First-principles data

According to DD-RSH-CAM, Er on the In site in rhombohedral ZnInGaO4 (zinc indium gallium oxide) in R3m (remark: the carriers may be the host's own; a charge may not be stable; a further charge may be stable) has a most positive stable charge of 1 e.

At the HSE06 on r2SCAN geometries level, an O atom (bonded to 4 Zn; 3.31 Å from the defect) at interstitial H (charge -1; as a hydroxyl; nearest metals Zn at 2.4 Å, Zn at 2.6 Å, Zn at 2.6 Å, Zn at 2.6 Å and Zn at 2.7 Å) in amorphous gallium zinc oxide with an atomic Ga:Zn ratio of 1:2 (remark: such values missed their lab check; a learned potential made the glass; metals trap two of the electrons, and in HSE06 such forms are almost never as stable as charge +1; includes a lasting rearrangement of the glass) shows a ¹⁷O NMR quadrupolar coupling parameter C_Q of 1.76 MHz.

According to rev-vdW-DF2, Mo(C6H6) on O-precovered Mo(110) (11.4 O/nm²) (A = 1.75 nm²) (remark: the layer rearranges into a higher form than its reference, and a lower one may exist; the layer has a lower arrangement that the search missed) has a shortest adsorbate-surface Mo-Mo bond length of 2.54 Å, a largest Mo-C bond length inside the adsorbate of 2.39 Å and a r_max(C–C), adsorbate-internal bonds of 1.43 Å.

At the PBE0-D3(BJ)//ωB97X-D3(BJ) level, the gas-phase dissociative electron attachment e⁻ + VH(OEt)3 → V(OEt)3 + H⁻ (remark: not checked against measurements) shows a thermodynamic energy threshold E_thr at 0 K of 1.49 eV.

At the RPBE on rescaled rev-vdW-DF2 geometries level, Al/Co-terminated CoAl(110) with one Co atom 2.1 Å below the surface replaced by Ir (remark: the same calculation in rev-vdW-DF2 missed its lab check on pure metals) shows an Ir-on-Co substitutional formation energy E_form with chemical potentials from the elemental solids (Co ferromagnetic) of -0.67 eV and a segregation energy relative to the equivalent site 4.1 Å below the surface (negative if this site is favored) of 0.00 eV.

According to HSE06 on r2SCAN geometries, an O atom (bonded to 1 In and 2 Ga; 2.14 Å from the defect) at interstitial H (charge +1; as a hydroxyl; nearest metals Ga at 2.4 Å, Ga at 2.4 Å, Ga at 3.0 Å, Ga at 3.1 Å and In at 3.4 Å) in amorphous In-Ga oxide (In:Ga = 1:2) (remark: such values missed their lab check; a learned potential made the glass) has a ¹⁷O NMR quadrupolar coupling parameter C_Q of 3.13 MHz.

According to DFT (LDA), t-phase ZrO2 (space group P42/nmc) with 9.38 cation% La and 9.38 cation% V (unstressed, disorder represented by a single Zr26La3V3O64 quasirandom cell) (remark: the same calculation in r2SCAN+rVV10 missed its lab check; the polar phase is strongly distorted; the tetragonal cell is distorted, and is tetragonal only on average) has an energy difference from the polar Pca2_1 phase, E − E(Pca2_1) of -54.4 meV per formula unit.

According to HISS, interstitial H near the interface of SiO2 with Al0.25Ga0.75N of either polarity (interface 1, a-SiO2 on the metal face of Al0.25Ga0.75N(0001), 1.0 Å into the SiO2, charge +1: bonded to 1 O, charge -1: bonded to 1 Ga) (remark: one site in one model; the same calculation in HSE06 missed its lab check) has an ε(+1/-1) − E_VBM, Al0.25Ga0.75N of 3.24 eV.

At the DFT (PBEsol) level, the band of the O-H stretch of hydrogen-bonded OH2 bonded to Mg (one mode per cell) at the reacting site before the step Mg-O-H* + Hf(NMe2)4 → Mg-O-Hf(NMe2)3* + HNMe2 (earlier: MgCp2 binds at O-H and loses Cp as CpH, then H2O replaces the grafted group's Cp with OH, releasing CpH) on hydroxylated (101) face of α-cristobalite SiO2 with 4.9 OH nm⁻² present as single silanols (simulation cell of 1.6 nm²) (remark: not checked against measurements; other bonds also changed, which the equation doesn't show; rough, from few k-points) shows an IR intensity per cell summed over both in-plane directions of 1200 km/mol.

According to r2SCAN+rVV10, WF6 adsorbed on GaN(0001) with 3/4 ML Cl (three Cl per four top Ga atoms) (non-dissociative adsorption, θ = 0.95 nm⁻²) (remark: the slab has an unscreened polarization field) has a minimum nonbonded W(ads)···Cl(surf) distance of 4.11 Å and a largest W-F bond length change, adsorbed minus free molecule of 0.003 Å.

At the HISS level, an O vacancy with added F near the interface of Al2O3 on GaN(0001) (1.1 Å into the amorphous Al2O3 from interface 1, the Ga face, (0001), of GaN against Al2O3) (remark: one site in one model; includes a wider rearrangement of the stack; a lower structure may be missing; not checked against measurements) shows an E_bind(F) (relative to the isolated atom, ε_F at the VBM of GaN, positive if exothermic) of 3.61 eV and an energy released on binding a free F atom with the Fermi level in the middle of the GaN band gap of 5.63 eV.

At the LAK ΔSCF on r2SCAN geometries level, an O atom (neighbours Ga at 1.83 Å (which has 4 O), Zn at 1.89 Å (4 O), Zn at 1.90 Å (4 O); 2.83 Å from the defect) at an O vacancy holding one H (charge +1; as H on metal; the missing O was bonded to 2 Ga and 1 Zn; nearest metals Ga at 1.7 Å, Zn at 3.0 Å, Ga at 3.0 Å, Ga at 3.2 Å and Ga at 3.5 Å) in amorphous Ga-Zn oxide (Ga:Zn = 2:1) (remark: not checked against measurements; a learned potential made the glass; includes a lasting rearrangement of the glass; without the cell's charged background, about 0.2 eV higher per unit of positive charge) shows an oxygen 1s core-level binding energy minus its mean value in the film without defects of -0.28 eV.

At the DD-PBE0 on HSE06 geometries level, the Ga-Ta pair (Ga_Zr–Ta_Zr) in m-ZrO2 (charge +1, spin 1/2, about C1 symmetry, nucleus: Ga with 6 O at 1.91 to 2.15 Å, part of the defect, 2.15 Å from the atom with the most spin) (remark: a lower, rearranged state exists) shows a ⁶⁹Ga quadrupole coupling constant of 21.6 MHz and an atomic spin population (Voronoi partitioning) of -0.007 electrons.

At the PBEsol on HSE06 geometries level, Ag on the Si site in 4H-SiC (4H stacking, Q = -1 e, electron spin 1, hexagonal (h) Si position, defect symmetry ≈ C_3v) shows a spin population summed over all Ag atoms of 0.34 electrons, a spin population summed over all C atoms of 1.46 electrons and a spin population summed over all Si atoms of 0.20 electrons.

At the harmonic transition-state theory on RPBE//rev-vdW-DF2 level, the reaction Si3H8* → SiH3SiHSiH3* + H* on Si-terminated MnP-type RhSi(011) (axes b < a < c) precovered with 8.8 Cl per nm² (A = 1.58 nm²) (remark: an adsorbed state may be short-lived; the barrier may be far too high, as the path may not begin at the reactant's lowest pose; the layer rearranges into a higher form than its reference, and a lower one may exist; the barrier may be too low, as DFT didn't follow the whole path) shows a log10 of the reverse reaction rate per site in s⁻¹ at unit coverages and 300 °C of -3.7.

At the ωB97M-V/SMD//B3LYP-D4 level, the first transition state in the aqueous cleavage of the Ge-O bond of Ge(GeH3)2(OH)-OGeH3 (a cluster model of germanium's native oxide) by OH⁻ (3 further explicit waters, etchant at 1 mol/L, associative path; at this point: Ge-O forms and H transfer) shows a Wiberg bond order (WBO) of the germanium–oxygen bond to the leaving group of 0.66, a q_IAO(central Ge) of 0.90 e, a leaving O atom charge (IAO) of -0.93 e and a WBI(Ge–O, forming) of 0.12.